DFT results

Q: What does HSE06 give for a phosphorus dopant on a tellurium site in zinc-blende ZnTe (lowest-energy structure taken separately for each charge) (remark: not checked against measurements)?
A: The relaxation volume (charge -1, Fermi level at the valence band top) is -21.1 Å³, the relaxation volume (charge -1, Fermi level at the conduction band bottom) is -38.6 Å³, the slope of the formation energy with tensile biaxial strain in the (001) plane (charge -1, Fermi level at the valence band top) is 58 meV/% and the slope of the formation energy with tensile strain under uniaxial stress along [110] (charge -1, Fermi level at the valence band top) is 28 meV/%.